In3Te [R-3m] / DFT (PBEsol) (remark: doubtful) / Drude plasma energy (in the basal plane) 6.241 eV
rhombohedral BaAu [R3̄m] / DFT-LDA / Drude plasma energy (in the basal plane) 3.002 eV / resistivity times mean free path, ρλ (mean over directions) 35.11 10⁻¹⁶ Ω m² / resistivity times mean free path, ρλ (in the basal plane) 36.01 10⁻¹⁶ Ω m² / resistivity times mean free path, ρλ (along c) 33.45 10⁻¹⁶ Ω m²
trigonal YLaAl₂Si₂ [P3̄m1] / DFT (PBEsol) (remark: doubtful) / Drude plasma energy (in the basal plane) 2.659 eV
tetragonal VZnGa₂ [P4/mmm] / DFT (PBEsol) / Drude plasma energy (in the basal plane) 4.497 eV / Drude plasma energy (along c) 5.164 eV / resistivity times mean free path, ρλ (mean over directions) 10.27 10⁻¹⁶ Ω m² / resistivity times mean free path, ρλ (in the basal plane) 11.88 10⁻¹⁶ Ω m² / resistivity times mean free path, ρλ (along c) 8.084 10⁻¹⁶ Ω m² / Poisson's ratio (Hill average) 0.304
hexagonal HfIrGe [P6̄m2] / r2SCAN meta-GGA (remark: doubtful) / Drude plasma energy (in the basal plane) 4.405 eV
tetragonal LaZr₃ [P4/mmm] / DFT (PBEsol) (remark: doubtful) / Drude plasma energy (in the basal plane) 5.618 eV
TaAuZn4 [P6/mmm] / DFT (PBEsol) (remark: doubtful) / Drude plasma energy (in the basal plane) 4.381 eV
tetragonal Zn₄La [I4/mmm] / DFT (PBEsol) (remark: doubtful) / Drude plasma energy (in the basal plane) 4.582 eV / Drude plasma energy (along c) 5.583 eV
tetragonal Zr₄Cu [I4/mmm] / DFT (PBEsol) (remark: doubtful) / Drude plasma energy (in the basal plane) 3.839 eV
tetragonal HfRhPtSi [I4̄m2], on the lattice of HfRhPtAl / DFT (PBEsol) (remark: doubtful) / Drude plasma energy (in the basal plane) 3.510 eV / Drude plasma energy (along c) 3.798 eV / resistivity times mean free path, ρλ (in the basal plane) 10.12 10⁻¹⁶ Ω m²
tetragonal HfRhPtAl [I4̄m2] / r2SCAN meta-GGA (remark: doubtful) / Drude plasma energy (in the basal plane) 1.949 eV / Drude plasma energy (along c) 3.607 eV / resistivity times mean free path, ρλ (in the basal plane) 65.60 10⁻¹⁶ Ω m²
SrAg3Ga2 [P6/mmm], on the lattice of SrPt3Ga2 / DFT (PBEsol) (remark: doubtful) / Drude plasma energy (in the basal plane) 4.746 eV
Y3Ru2Cu [P4/mmm] / r2SCAN meta-GGA (remark: doubtful) / Drude plasma energy (in the basal plane) 4.200 eV
tetragonal Zr₄Au [I4/mmm] / DFT (PBEsol) (remark: doubtful) / Drude plasma energy (in the basal plane) 3.538 eV
trigonal CaLaIr [P3m1] / DFT (PBEsol) (remark: doubtful) / Drude plasma energy (in the basal plane) 1.826 eV / resistivity times mean free path, ρλ (in the basal plane) 54.56 10⁻¹⁶ Ω m²
rhombohedral MgTi₂C [R3̄m] / DFT (PBEsol) (remark: doubtful) / Drude plasma energy (in the basal plane) 2.950 eV